DFT results

At the DFT-r2SCAN level, an extra In atom in amorphous Ta2O5 (charge +2, mean over cells' lowest sites) (remark: a learned potential made the glass) shows a Bader charge of In of 1.50 e and a net spin moment of 1 μB. According to r2SCAN on r2SCAN+rVV10 geometries, an In atom (bonded to 4 Mo of the surface) of reacted InCl3 (split into In (on Mo) and 3 × Cl (on Mo)) on bare Mo(110) (coverage 0.89 per nm²) (remark: other products may be lower) has a Bader charge of In (ground state) of 0.06 e, a Bader charge of In (with the core hole, counting its charge) of -0.05 e and an adsorbate's gain of Bader electrons with the core hole (which overstates the charge transfer) of 1.09. According to DFT-r2SCAN, a magnesium–fluorine defect pair (Mg_Zn–F_i) in monoclinic InGaZnO4 (P2/m) (host with row-type Ga–Zn order, defect in charge state q = -1) has a Bader charge of In (one atom 3.1 Å from the defect's centre) of 1.93 e, a Bader charge of In (one atom 3.2 Å from the defect's centre) of 1.93 e, a Bader charge of Ga (one atom 3.2 Å from the defect's centre) of 1.93 e, a Bader charge of In (one atom 3.9 Å from the defect's centre) of 1.94 e, a Bader charge of O (mean over 2 atoms 4.4 Å from the defect's centre) of -1.31 e and a Bader charge of O (one atom 5.5 Å from the defect's centre) of -1.31 e. At the r2SCAN on r2SCAN+rVV10 geometries level, a surface In atom (bonded to 5 O; 1.5 Å below the adsorbate-free surface's top heavy atom) beside the adsorbed product of the step O-H* + Hf(NEtMe)4 → O-Hf(NEtMe)3* + HNEtMe on hydroxylated cubic bixbyite In2O3(111) (3.4 bridging OH/nm²) (surface coverage 0.56 nm⁻²) (remark: the product may have lower forms) shows a Bader charge of In (ground state) of 1.88 e. According to DFT-r2SCAN, an extra indium atom in a borosilicate glass with four B to 15 Si atoms (charge state +2, averaged over the lowest-energy site in each cell) (remark: the glass is a bond-switching model) has a Bader charge of In of 1.51 e and a net spin moment of 1 μB. According to DFT-r2SCAN, an In atom inserted into amorphous Al2O3 (charge state +2, averaged over the lowest-energy site in each cell) (remark: a learned potential made the glass) has a Bader charge of In of 1.38 e and a net spin moment of 1 μB. At the r2SCAN+rVV10 level, one In atom on free-standing graphene with a Stone-Wales defect (where it lands) (remark: the atom heals the defect) shows a Bader charge of In of 0.63 e and a shortest In-C distance of 2.66 Å. At the r2SCAN on r2SCAN+rVV10 geometries level, an In atom (bonded to 3 C, and to 3 Ru of the surface) of intact adsorbed InMe3 on Ru(0001), with a quarter layer of O in hcp hollows (2×2) (coverage 0.99 per nm²) (remark: at best metastable, as a reacted form is lower) shows a Bader charge of In (ground state) of 1.08 e, a Bader charge of In (with the core hole, counting its charge) of 1.28 e and an adsorbate's gain of Bader electrons with the core hole (which overstates the charge transfer) of 0.66.